Calculated properties

At the DFT-r2SCAN level, K4UO5 (space group P-1) shows a vibrational frequency with the highest IR intensity of 527 cm⁻¹, an intensity of the strongest IR band of 1318 km/mol, a summed IR intensity ΣI_IR of 5034 km/mol and a maximum polar-mode LO frequency ωLO of 664 cm⁻¹.

At the DFT-r2SCAN level, Sr2Zn3As2O2 (space group I4/mmm) shows a vibrational frequency with the highest IR intensity of 276 cm⁻¹, an intensity of the strongest IR band of 1593 km/mol, a summed IR intensity ΣI_IR of 4802 km/mol and a maximum polar-mode LO frequency ωLO of 491 cm⁻¹.

According to r2SCAN+rVV10 and r2SCAN, BaAgAsS3 (space group C2/m) has a vibrational frequency with the highest IR intensity of 397 cm⁻¹, an intensity of the strongest IR band of 402 km/mol, a summed IR intensity ΣI_IR of 1731 km/mol and a maximum polar-mode LO frequency ωLO of 426 cm⁻¹.

According to r2SCAN+rVV10 and HSE06, SrCaMnSe3 (space group Cmcm) has a vibrational frequency with the highest IR intensity of 186 cm⁻¹, an intensity of the strongest IR band of 313 km/mol, a summed IR intensity ΣI_IR of 1209 km/mol and a maximum polar-mode LO frequency ωLO of 269 cm⁻¹.